Computed values

With a photodiode's simulation (drift-diffusion, with HSE06's gap and AMSET on r2SCAN's bands), we obtain for Tl2SnO3 in Pnma a photodiode cut-off frequency of 2.56 GHz, a product of 3 dB bandwidth and QE of 2.56 GHz, a saturation current density J_sat of 194.0 A/cm² and a quantum efficiency under 193 nm illumination of 100 %.
With a photodiode's simulation (drift-diffusion, with HSE06's gap and AMSET on r2SCAN's bands), we obtain for AgCu2NbSe4 in P-42m a photodiode cut-off frequency of 6.24 GHz, a product of 3 dB bandwidth and QE of 6.24 GHz, a saturation current density J_sat of 280.8 A/cm² and a quantum efficiency under 355 nm illumination of 100 %.
With a photodiode's simulation (drift-diffusion, with HSE06's gap and carriers and r2SCAN+rVV10's spectrum), we obtain for 2H-WSe2 in P6_3/mmc (remark: for evenly absorbed light, since the calculation absorbs none) a photodiode cut-off frequency of 70.65 GHz and a saturation current density J_sat of 38254.3 A/cm².
Calculations on Sr5TaN5 in Pbcm with a photodiode's simulation (drift-diffusion, with HSE06's gap and AMSET on r2SCAN's bands) yield a photodiode cut-off frequency of 2.45 GHz, a product of 3 dB bandwidth and QE of 2.45 GHz, a saturation current density J_sat of 179.4 A/cm² and a quantum efficiency under 355 nm illumination of 100 %.
Calculations on CaSb2Te4 in R-3m with a photodiode's simulation (drift-diffusion, with HSE06's gap and carriers and r2SCAN+rVV10's spectrum) yield a photodiode cut-off frequency of 8.83 GHz, a product of 3 dB bandwidth and QE of 8.83 GHz, a saturation current density J_sat of 1905.0 A/cm² and a quantum efficiency under 850 nm illumination of 100 %.